First-principles data

Task: estimate the r²SCAN result for AlInSbBi (Pmm2) (-2.4% biaxial strain in the (010) plane, other dimensions held).
Answer: mean nearest-neighbor separation 2.710 angstrom, distance from aluminum to the closest atom in its first coordination shell 2.657 angstrom and longest Al bond length in the first coordination shell 2.725 angstrom

Task: estimate the HSE06 result for monoclinic ordered AuAlSe$_{0.5}$S$_{1.5}$ (Cm) (using the Au$_2$Ga$_2$SeS$_3$ cell parameters).
Answer: mean nearest-neighbor separation 2.318 angstrom and average distance from the Al site to its 4 nearest neighbors 2.376 angstrom

Q: What does r²SCAN give for rhombohedral ordered In$_{0.5}$Al$_{0.5}$Bi (R3m) (using the InAlSb$_2$ cell parameters)?
A: The mean nearest-neighbor separation is 2.730 angstrom and the average distance from the Bi site to its 4 nearest neighbors is 2.758 angstrom.

Task: estimate the PBEsol result for Ta2Zr2Ru (I4/mmm) (on the lattice of Ta2Nb2Ru).
Answer: mean nearest-neighbor separation 2.755 angstrom and average distance from the Zr site to its 8 nearest neighbors 2.848 angstrom

Task: estimate the PBEsol result for AgCdVSO3 (P1) (on the lattice of AgZnVSO3).
Answer: mean nearest-neighbor separation 1.914 angstrom

Task: estimate the r²SCAN result for orthorhombic ScNi$_4$Pb (Cmmm) (using the ScNi$_4$Ga cell parameters).
Answer: mean nearest-neighbor separation 2.388 angstrom and average distance from the Pb site to its 8 nearest neighbors 2.459 angstrom

Q: What does PBEsol give for orthorhombic GdScO$_3$ (-3% [001] uniaxial strain, lateral dimensions fixed)?
A: The mean nearest-neighbor separation is 2.093 angstrom, the distance from gadolinium to the closest atom in its first coordination shell is 2.219 angstrom and the longest Gd bond length in the first coordination shell is 2.819 angstrom.

Task: estimate the r²SCAN result for SiSSe (Cc) (on the lattice of GeSSe).
Answer: mean nearest-neighbor separation 2.204 angstrom and average distance from the Si site to its 4 nearest neighbors 2.228 angstrom

Q: What does r²SCAN give for rhombohedral Ti$_2$BTe (R-3m) (using the Hf$_2$BTe cell parameters)?
A: The mean nearest-neighbor separation is 2.543 angstrom and the average distance from the Ti site to its 3 nearest neighbors is 2.381 angstrom.

Task: estimate the r²SCAN result for tetragonal ordered Mg$_{0.25}$Cd$_{0.5}$Zn$_{0.25}$S (P-42m) (using the MgCd$_2$ZnSe$_4$ cell parameters).
Answer: mean nearest-neighbor separation 2.530 angstrom and average distance from the S site to its 4 nearest neighbors 2.586 angstrom

Task: estimate the r²SCAN result for cubic AgCu (Pm-3m) (using the PdCu cell parameters).
Answer: mean nearest-neighbor separation 2.584 angstrom and average distance from the Ag site to its 8 nearest neighbors 2.584 angstrom

Task: estimate the r²SCAN result for monoclinic Al$_6$P$_3$SbAs$_2$ (Cm) (using the Ga$_6$P$_3$SbAs$_2$ cell parameters).
Answer: mean nearest-neighbor separation 2.405 angstrom and average distance from the Al site to its 4 nearest neighbors 2.443 angstrom